Calculated properties

a-InGaZnO (In:Ga:Zn = 1:3:2), O atom (neighbours Ga at 1.85 Å (which has 4 O), Zn at 1.88 Å (4 O), Ga at 1.92 Å (4 O)), pristine structure from quench run 8, 1 eV line broadening, absolute energy scale set by the measured peak of ZnO / r2SCAN with half a core hole (remark: such values missed their lab check; a learned potential made the glass) / O K-edge onset energy (σ = 0.25 Mb): 533.22 eV / spectral centroid E_c of the oxygen K-edge absorption in the range 528 to 548 eV: 539.15 eV / O K-edge XAS peak position (1st of 3 peaks): 535.8 eV / O K-edge NEXAFS peak energy (2nd peak out of 3): 538.8 eV / oxygen K-edge NEXAFS peak position (3rd peak out of 3): 544.6 eV
monoclinic HfO2 (space group P21/c), Al on Hf's site next to In on Hf's site, charge -1, spin 1/2, about C1 symmetry, nucleus: Al with 6 O at 1.84 to 2.18 Å, part of the defect, 1.87 Å from the atom with the most spin / HSE06 (remark: this charge is never the stable one; the isotropic part lacks core polarization) / a_iso(²⁷Al): -15.0 MHz / axial part b of the aluminum-27 hyperfine interaction (A∥ = A_iso + 2b): 0.91 MHz
the gas-phase dissociation LaCp2H → LaCp2 + H / r2SCAN-D4//ωB97X-D3(BJ) (remark: not checked against measurements) / bond dissociation energy at 0 K: 2.76 eV
thermal-mode ALD Rh on Rh(100) (precursor: Rh(CH2CHCH2)3, co-reactant: O3), doses: 10 Pa for 2 s then 100 Pa for 10 s, with 5 s purges / a mean-field microkinetic model on optB88-vdW//rev-vdW-DF2 (worse than guessing on published processes) (remark: this model missed its lab check; the precursor already loosens a ligand as it lands; the model has no sink for the precursor's carbon, so any that stays limits growth; saturation is unsure, as dense layers rebuild the surface) / lower limit of the ALD temperature window (scanned from 50 to 400 °C): 50 °C